compound  space group  system  theory  remark  ¹⁰¹Ru Fermi-contact hyperfine parameter [MHz]  axial HFC constant b for Ru-101 (A_parallel = a + 2b) [MHz]
diamond cubic Si  Fd-3m  Ru_{i}, charge +1, spin 1/2, about D2d symmetry, nucleus: Ru with 10 Si at 2.44 to 2.77 Å, part of the defect and with the most spin  PBEsol on HSE06 geometries  transition-metal guests' couplings missed their lab check; the orbital term is left out, and may be large  22.5  -12.5